* TiAl3-type TaNi$_3$, (100) face, 7.2 Å slab: PBEsol work function 4.71 eV